## amorphous indium gallium zinc oxide with an atomic ratio of In:Ga:Zn = 1:3:6, metal with a share of the trapped electrons at an O vacancy (charge 0)
r2SCAN results
remark: such values missed their lab check; a learned potential made the glass; some sites include a lasting rearrangement of the glass
absolute ⁶⁷Zn C_Q (mean of 8 sites where that metal is Zn): 19.0 MHz
minimum magnitude of the ⁶⁷Zn quadrupolar coupling constant C_Q over 8 sites where that atom is Zn: 12.9 MHz
largest absolute ⁶⁷Zn NQCC (C_Q) of 8 sites with Zn in that position: 27.5 MHz
standard deviation (1σ) of the magnitude of the ⁶⁷Zn quadrupolar coupling constant C_Q over 8 Zn sites: 5.2 MHz

## OH- and NH-terminated β-Si<sub>3</sub>N<sub>4</sub>(0001) (6.0 OH/nm², 6.0 NH/nm²), reaction O-[C3H9Si]* + Hf(NMe2)4 → O-Hf(NMe2)3* + [C3H9Si]NMe2 (Hf(NMe2)4 = tetrakis(dimethylamido)hafnium) at a full inhibitor layer of (dimethylamino)trimethylsilane (bound by SiMe3(NMe2) + H* → SiC3H9* + C2H7N; 2.0 per nm²), less one molecule per cell,, 1.50 nm² cell
r2SCAN+rVV10 results
remark: an unconfirmed saddle; the slab has a lower form
QTAIM charge of the reacting O atom at the transition state: -1.62 e
QTAIM charge of the reacting Si atom at the transition state: 2.98 e
QTAIM charge of the reacting Hf atom at the transition state: 2.39 e
QTAIM charge of the reacting N atom at the transition state: -1.43 e

## α-cristobalite SiO<sub>2</sub>(101) slab bearing 4.9 single silanols (≡Si-OH) per square nanometer of surface, band of the symmetric C-H stretch of CH2 bonded to C and Si (one mode per cell) at the reacting site after the step O-H* + Si(nPr)(OMe)3 → O-Si(nPr)(OMe)2* + MeOH, 1.6 nm² cell
PBEsol results
remark: not checked against measurements; the product may have lower forms
per-cell infrared absorption intensity for light polarized normal to the surface: 0.3 km/mol

## adsorbed rhodium cluster of 4 atoms on clean AlN(10-10), lowest heaped or upright form
r2SCAN+rVV10 results
shortest Rh-Rh bond length in the cluster: 2.38 Å
minimum distance to surface N atoms: 2.13 Å
q<sub>B</sub>(cluster): -0.58 e
total Hirshfeld spin moment of the cluster: 3.9 μ_B
cluster–support adhesion energy, E<sub>adh</sub> (gas-phase cluster fixed in the adsorbed geometry as reference, positive for binding): 7.17 eV